Within r²SCAN, Sn on In's site next to a vacancy of Zn in InGaZnO4 [P2/m] (Ga and Zn ordered in rows, charge -1, on the In site with 6 O at 2.17 to 2.23 Å) (remark: such values missed their lab check) is found to have an initial-state ΔBE(O 1s) vs. defect-free crystal (single atom at r = 1.0 Å from defect center) of -0.58 eV, an initial-state ΔBE(O 1s) vs. defect-free crystal (single atom at r = 2.2 Å from defect center) of -1.17 eV, an O 1s binding energy shift from the defect-free crystal in the initial-state approximation, for one atom 2.5 Å from the defect centre (lower value of 2 site types at this distance) of 0.05 eV, an initial-state ΔE_B(O 1s) w.r.t. perfect crystal (one atom at r = 2.5 Å from defect center, higher-valued of 2 site types at this r) of 0.12 eV, an initial-state ΔBE(O 1s) vs. defect-free crystal (single atom at r = 3.0 Å from defect center) of 0.01 eV and an initial-state ΔBE(O 1s) vs. defect-free crystal (single atom at r = 3.1 Å from defect center) of -0.01 eV.